According to LDA, Sr2SeI2 in R-3m (on the lattice of Sr2TeI2) has a bulk modulus of 10 GPa. At the MACE-MPA-0+D3(BJ) (machine-learned potential) level, HfSn2S4Se2 in P-3m1 shows a bulk modulus of 39 GPa. At the MACE-MPA-0 (machine-learned potential) level, Ni3CoSn3 in Cm shows a bulk modulus of 107 GPa. According to LDA, PuSi3 in Pm-3m (remark: not the ground state) has a bulk modulus of 117 GPa. According to PET-OMAD-S (machine-learned potential), B5AlP5As in P3m1 has a bulk modulus of 134 GPa. According to r²SCAN, SrCa3Ag4 in P3m1 has a bulk modulus of 26 GPa. At the MACE-MPA-0 (machine-learned potential) level, W4NiGaS8 in F-43m shows a bulk modulus of 152 GPa. According to PET-OMat-S (machine-learned potential), Ca2CN2H2 in P-3m1 (keeping the Sr2CN2H2 lattice) has a bulk modulus of 21 GPa. According to HSE, ZrCo3Ge2Si2 in Pm (remark: doubtful: it relaxed to a cell whose proportions differ from the given one's by over 8%) has a bulk modulus of 155 GPa. At the HSE level, CoIrNi4Zn2C2 in I4/mmm shows a bulk modulus of 229 GPa. At the rev-vdW-DF2 level, SnHfBr6 in C2/m shows a bulk modulus of 18 GPa. At the rVV10 level, CTe2 in Pa-3 shows a bulk modulus of 11 GPa.